monoclinic Cd2CaTeO6 (space group P21/c) / r²SCAN / effective hole mass mh* along the direction of largest mass 10.45 m0 / vertical energy spacing from the valence band edge to the next band below 0.13 eV / smallest vertical gap to the next band up among states near the conduction band edge 2.00 eV / closest approach in energy of the top valence band to the next lower band around the VBM 0.00 eV / splitting between the spin-up and spin-down conduction band minima 0.00 eV / magnitude of the exchange splitting of the valence band edge 0.00 eV
trigonal PdAgNaCl6 (space group P312) / r²SCAN / effective hole mass mh* along the direction of largest mass 1.118 m0 / vertical energy spacing from the valence band edge to the next band below 0.51 eV / highest conduction- or valence-band effective mass m* in any direction 1.12 m0 / maximum DOS mass md* of the two carrier types 1.56 m0
AgBr (space group Cmcm) / r²SCAN+rVV10 / effective hole mass mh* along the direction of largest mass 4.86 m0 / vertical energy spacing from the valence band edge to the next band below 0.06 eV / smallest vertical gap to the next band up among states near the conduction band edge 1.96 eV / closest approach in energy of the top valence band to the next lower band around the VBM 0.00 eV; vs experiment: AgBr (Fm-3m): hole mass = 1.71 m_e (single crystal, polaron mass; one of two values from band anisotropy, cyclotron resonance)
orthorhombic GaLa3O6 (space group Cmc21) / r²SCAN / effective hole mass mh* along the direction of largest mass 14.8 m0 / vertical energy spacing from the valence band edge to the next band below 0.07 eV / smallest vertical gap to the next band up among states near the conduction band edge 0.55 eV / closest approach in energy of the top valence band to the next lower band around the VBM 0.01 eV / splitting between the spin-up and spin-down conduction band minima 0.00 eV / magnitude of the exchange splitting of the valence band edge 0.00 eV